crystal & symmetry & system & theory & surface energy [J/m2] \\
\hline
NaGeSb & P63mc & (0001) surface & r2SCAN & 0.4 \\
Al$_{2}$IrO$_{6}$ & No. 136 & (110) face & r²SCAN+rVV10 & 1.2 \\
MoB & I41/amd & (110) surface & r2SCAN & 2.8 \\
ordered NaIn$_{0.5}$Al$_{0.5}$Te$_{2}$ & No. 82 & (110) face & r²SCAN+rVV10 & 0.4 \\